First-principles data

At the PBEsol on HSE06 geometries level, S on Si's site in zinc-blende SiGe (F-43m) (an ordered alloy, charge +1, spin 1/2, about Td symmetry, nucleus: S with 4 Ge at 2.51 Å, part of the defect, 2.51 Å from the atom with the most spin) (remark: the isotropic part lacks core polarization) shows an isotropic hyperfine parameter a for ³³S of 319 MHz and a ³³S anisotropic hf interaction constant b (A_parallel = a_iso + 2b) of 0.00 MHz.
At the harmonic transition-state theory on rev-vdW-DF2 level, SiH₃Cl(ads) → SiH₃(ads) + Cl(ads) on Si-terminated TaSi₂(101̄2), N(CH₃)₂-precovered at 3.9 nm⁻² (supercell area of 1.53 nm²) (remark: this method missed its lab check on clean surfaces' barriers; the surface itself rearranges; the layer rearranges into a higher form than its reference, and a lower one may exist) shows a common logarithm of the rate constant of the back reaction in s⁻¹ per site, at 300 °C and unit coverages of -0.4.
According to DFT-r2SCAN, P21/c ZrO₂ co-doped with 6.25% Sc on the cation sublattice and 3.12% Cl on the anion sublattice (zero stress, one Zr₃₀Sc₂O₆₂Cl₂ special quasirandom structure (SQS)) (remark: not checked against measurements) has an E − E_Pca2_1 of -53.6 meV per formula unit.
At the ωB97M-V//ωB97X-D3(BJ) level, TaCl₅ + CH₃CH₂OH → Ta(CH₃CH₂O)Cl₄ + HCl (gas-phase protonolysis) (remark: this method missed its lab check on activation energies) shows an activation enthalpy at 298 K relative to the separated reactants on the singlet surface of -17.3 kJ/mol.
According to rev-vdW-DF2, Ni at the P site of monolayer black phosphorus (free-standing) (remark: depends on the cell's size; such values missed their lab check) has a (0/+) level relative to the valence band maximum of -0.25 eV, a (0/+) level's depth below the conduction band minimum of 1.03 eV and a (+1/0) transition level referenced to vacuum of -5.41 eV.
According to HSE06 on r²SCAN geometries, an O atom (bonded to 1 Ga and 3 Zn; 2.96 Å from the defect) at an O vacancy (charge 0; the missing O was bonded to 1 Ga and 3 Zn; nearest metals Zn at 1.7 Å, Zn at 1.8 Å, Zn at 1.9 Å, Ga at 3.0 Å and Zn at 3.2 Å) in amorphous gallium-zinc oxide (1:2 Ga:Zn) (remark: such values missed their lab check; a learned potential made the glass; includes a lasting rearrangement of the glass) has a ¹⁷O quadrupole coupling constant (C_Q) of 4.52 MHz.
According to r²SCAN + harmonic transition-state theory, O vacancy close to the Ge(001)/GeO₂ interface (2.1 Å into the amorphous GeO2 from interface 1, total charge +1, reaction: Ge-H-Ge → Ge-Ge + H on a nearby anion) (remark: one path at one site in one model; only H's modes are counted; no tunnelling; not checked against measurements) has a forward H/D kinetic isotope effect at 125 °C of 2.0 and a forward H/D kinetic isotope effect at 400 °C of 1.6.
At the PBE0-D3(BJ) on r²SCAN+rVV10 geometries level, one N2 molecule in MgAl₂O₄ in the amorphous state (site of lowest insertion energy in one supercell, nearest atom of the unperturbed glass 2.23 Å from its center, tightest contact N–O 2.39 Å) (remark: not checked against measurements; a learned potential made the glass; bonds of the glass change) shows a solution energy (relative to the free gas, negative if bound) of 1.90 eV.